Simulation summary

## cubic Ni3Ge(100) covered by hexagonal WC(10-10), coincidence cell 3
r2SCAN+rVV10 results
work of separation: 5.45 J/m²
shortest distance across: 1.82 Å
contact potential: 0.558 eV

## cubic SrSe(100) on top of monoclinic As2Se3(010)
r2SCAN+rVV10 with HSE06 band edges results
valence offset (film less substrate): 0.399 eV
conduction offset (film less substrate): 1.37 eV

## Th6HgTe5 in P4/mmm, tetragonal
r2SCAN+rVV10 results
volume: 28.3 Å³ per atom

## Si/Ge0.96875Sn0.03125 interface on Si0.955Ge0.045(110)
HSE06+SOC results
electron barrier from the first layer into the second: 0.0746 eV
hole barrier from the first layer into the second: -1.13 eV
calculated first layer's gap: 1.11 eV
calculated second layer's gap: 0.0581 eV

## cubic CaS(100) covered by L12 ScRh3(100)
r2SCAN+rVV10 with HSE06 band edges results
remark: this method failed a lab check: a barrier's change between two metals on one substrate
electron barrier: 0.289 eV
hole barrier: 3.11 eV

## HfRuRh2In2 in Cmmm
DFT (r2SCAN) results
shear modulus: 83 GPa
Young's modulus: 216 GPa

## W2TaB6 in R-3m, rhombohedral
DFT (r2SCAN) results
volume: 9.1 Å³ per atom

## orthorhombic AlGaN2(100) [wurtzite (11-20)] on top of monoclinic HfZrO4(10-2) [ferroelectric hafnia (210)]
r2SCAN+rVV10 with HSE06 band edges results
valence offset (film less substrate): 1.28 eV
conduction offset (film less substrate): -0.0464 eV

## cubic BaSnO3(110) covered by cubic Laves phase MgCu2(110)
r2SCAN+rVV10 results
remark: this method failed a lab check: work of separation
work of separation: 2.13 J/m²

## cubic CdS(110) covered by orthorhombic BiInO3(010)
r2SCAN+rVV10 results
work of separation: 1.15 J/m²
shortest distance across: 2.20 Å
interface dipole: -1.08 eV

## t-ZrO2(100) covered by bcc Cr(110)
r2SCAN+rVV10 results
remark: this method failed a lab check: work of separation
work of separation: 1.76 J/m²

## ScRbSiO4 (101) surface in I-4, tetragonal
DFT (r2SCAN) results
surface energy: 0.72 J/m²

## α-GaF3(10-14) on top of cubic NaCl(110)
r2SCAN+rVV10 with HSE06 band edges results
valence offset (film less substrate): -3.52 eV
conduction offset (film less substrate): -2.44 eV

## Pmn21 Cu2ZnSiS4(010) on P-4m2 InGaSb2(100) [zincblende (110)]
r2SCAN+rVV10 results
work of separation: 0.559 J/m²
shortest distance across: 2.58 Å
interface dipole: 0.124 eV

## Sc4CN3 in P4/mmm
DFT (r2SCAN) results
net moment: 0.00 μB per atom

## B1 MgO(100) on top of orthorhombic BaZnOS(010)
r2SCAN+rVV10 with HSE06 band edges results
valence offset (film less substrate): -0.291 eV
conduction offset (film less substrate): 3.02 eV

## B1 LiF(100) on top of cubic CdSe(110), coincidence cell 2
r2SCAN+rVV10 with HSE06 band edges results
valence offset (film less substrate): -3.84 eV
conduction offset (film less substrate): 6.62 eV

## Fm-3m Pt(110) on Pm-3m TlBr(110)
r2SCAN+rVV10 with HSE06 band edges results
remark: this method failed a lab check: a barrier's change between two metals on one substrate
electron barrier: 0.719 eV
hole barrier: 1.13 eV

## monolayer MoTe2 on IrO2(110)
r2SCAN+rVV10 results
unrelaxed work of separation: 0.557 J/m²
spacing: 2.39 Å
work function of the contact: 5.98 eV
change of vacuum level on adding the sheet: -0.930 eV

## Fm-3m K2PtCl6(100) on P4/mmm K2PtCl4(001)
r2SCAN+rVV10 with HSE06 band edges results
valence offset (film less substrate): -1.61 eV
conduction offset (film less substrate): -1.75 eV

## Fm-3m TiN(100) on P-62m CaAgP(10-10)
r2SCAN+rVV10 results
shortest distance across: 2.23 Å
interface dipole: -0.925 eV

## rhombohedral InGaZnO4(11-20) covered by cubic BaF2(111)
r2SCAN+rVV10 results
work of separation: 0.939 J/m²
shortest distance across: 1.99 Å
interface dipole: -1.09 eV

## CuLiS in P63/mmc, hexagonal
DFT (r2SCAN) results
volume: 14.8 Å³ per atom

## monoclinic La2SiO5(010) covered by cubic ScN(100)
r2SCAN+rVV10 results
work of separation: 0.875 J/m²
shortest distance across: 2.09 Å
interface dipole: 0.291 eV

## Nb2LuRb3O8 in P-3m1, trigonal
DFT (r2SCAN) results
shear modulus: 27 GPa
Young's modulus: 67 GPa

## defect chalcopyrite ZnIn2Se4(100) on top of cubic ZnSe(110)
r2SCAN+rVV10 with HSE06 band edges results
valence offset (film less substrate): 0.0181 eV
conduction offset (film less substrate): -0.507 eV

## P42/mnm RuO2(101) on Fm-3m PbF2(110)
r2SCAN+rVV10 with HSE06 band edges results
remark: this method failed a lab check: a barrier's change between two metals on one substrate
electron barrier: 2.32 eV
hole barrier: 3.11 eV

## cubic Cu3TaS4(100) covered by hexagonal ZnO(11-20)
r2SCAN+rVV10 results
work of separation: 0.801 J/m²
shortest distance across: 1.85 Å
interface dipole: -0.0162 eV

## Ti3PbCa4O12 in P21/c, monoclinic
DFT-PBEsol results
density: 4.99 g/cm³
energy above competing phases: 25 meV/atom

## Ti3P (111) surface in P42/n, tetragonal
DFT (r2SCAN) results
work function: 3.76 eV

## orthorhombic Sr2Sn(100) covered by cubic SrO(100)
r2SCAN+rVV10 results
work of separation: 0.681 J/m²
shortest distance across: 2.45 Å
interface dipole: -1.18 eV

## hexagonal Na3P(10-10) covered by antifluorite Na2O(111)
r2SCAN+rVV10 results
work of separation: 0.316 J/m²
shortest distance across: 2.27 Å
interface dipole: -0.286 eV